Task: estimate the HSE result for VW3Rh8 (C2/m, No. 12) (remark: doubtful: it includes the strain energy of another functional's geometry).
Answer: ΔE_mix vs. I4/mmm WRh2 and I4/mmm VRh2 -0.433 meV atom⁻¹